{"compound": "stibnite antimony(III) sulfide", "space_group": "Pnma", "system": "Au-on-Sb substitution (AuSb), at the 4c position, 6 × S at ⟨d⟩ = 2.84 Å", "method": "DD-RSH-CAM", "remark": "spin-orbit coupling matters here, and is left out; less sure for a partly filled d or f shell", "transition level above valence band (+2/0) [eV]": 0.34, "transition level below conduction band (+2/0) [eV]": 1.47}